Calculated properties

compound, system, functional, remark, result
gas-phase dissociative ionization e⁻ + GaMe(NH3) → GaMe⁺ + NH3 + 2 e⁻, -, CCSD(T)//ωB97X-D3(BJ), not checked against measurements, thermodynamic energy threshold E_thr at 0 K 8.17 eV
4H-SiC(0001) surface with each topmost Si atom terminated by one H atom, "etch step (*C)3SiH + CH3(g) → (*C)3Si• + CH4(g) (CH3• taking H), cell area 0.98 nm²", RPBE//r²SCAN+rVV10, r2SCAN+rVV10 missed its lab check on barriers; on the hexagonally stacked one of this polytype's two terraces; semilocal DFT tends to lower or remove radicals' barriers, "reaction barrier measured from the adsorbed initial state 0.17 eV; ETS (relative to separated reactants) 0.21 eV; transition-state energy relative to the adsorbed products 1.10 eV; ΔE_overall (maximum of later-state minus earlier-state energy, incl. desorption) 0.21 eV"
amorphous InGaZnO4 with one O atom replaced by Cl, in place of an O atom that had two Ga neighbors at 1.89 and 1.89 Å and one In neighbor at 2.20 Å, DD-PBE0, a learned potential made the glass; not checked against measurements; one site in one model, "incorporation energy of ½Cl2 into the O vacancy (initial charge 0, final charge +1, Fermi energy at the CBM, negative if exothermic) -1.23 eV; incorporation energy of ½Cl2 into the O vacancy (initial charge +2, final charge +1, Fermi energy at the CBM, negative if exothermic) -1.23 eV"
ionizing electron–Mo(CO)5(N2) collision producing Mo(CO)4(N2) + CO⁺ + 2e in the gas phase, -, ωB97M-V//ωB97X-D3(BJ), not checked against measurements, thermodynamic energy threshold E_thr at 0 K 15.73 eV
N vacancy near the Si3N4/polar-Al0.25Ga0.75N interfaces, "depth 3.3 Å in Al0.25Ga0.75N, interface 2 = N-polar (000-1) Al0.25Ga0.75N meeting Si3N4, 1 Al + 3 Ga nearest neighbours", r²SCAN, one site in one model; not converged with the cell's size; the same calculation in HSE06 missed its lab check, defect transition level (+3/+1) above EV of Al0.25Ga0.75N 0.36 eV
tetragonal (P42/nmc) HfO2 co-doped with 6.25 at.% Lu and 6.25 at.% Ta (cation basis), "stress-free, Hf28Lu2Ta2O64 SQS supercell, one configuration", HSE06 on r²SCAN+rVV10 geometries, "the same calculation in r2SCAN+rVV10 missed its lab check; the tetragonal cell is distorted, and is tetragonal only on average", E − E_Pca2_1 58.1 meV per formula unit
ZrCl4 adsorbed on the clean Cu(100) surface, molecularly adsorbed at 0.99 per nm², rev-vdW-DF2, -, shortest Zr-Cu bond length between adsorbate and surface 2.45 Å
rock salt Al0.67Sc0.33N with Zn on 18.8% of the cation sites and compensating vacancies on 6.25% of the N sites, "stress-free, one quasi-random Al23Sc16Zn9N45 cell", HSE06 on r²SCAN+rVV10 geometries, this method missed its lab check, computed band gap Eg (counting any defect levels) 1.88 eV
gas-phase dissociative electron attachment e⁻ + GaHMeCl → GaMeCl⁻ + H, -, ωB97M-V//ωB97X-D3(BJ), not checked against measurements, thermodynamic energy threshold E_thr at 0 K 1.40 eV
low quartz (SiO2), "H interstitial defect paired with the O self-interstitial, charge 0, spin 1/2, about C1 symmetry, nucleus: Si with 5 O at 1.63 to 1.95 Å, 1.95 Å from the atom with the most spin", HSE, the isotropic part lacks core polarization, weakest principal silicon-29 hyperfine coupling 22.0 MHz; middle principal silicon-29 HFC value by magnitude 24.2 MHz; ²⁹Si HF tensor principal value Aii (largest in magnitude) 24.4 MHz
dipolar dissociation (DD) channel e⁻ + SnF2(OH)2 → F⁻ + [SnF(OH)2]⁺ + e⁻ (gas phase), -, ωB97M-V//ωB97X-D3(BJ), not checked against measurements, thermodynamic energy threshold E_thr at 0 K 10.06 eV
dissociation of gaseous Co(OAc) into Co and OAc, -, CCSD(T)//ωB97X-D3(BJ), not checked against measurements; spin-contaminated, BDE(0 K) 4.03 eV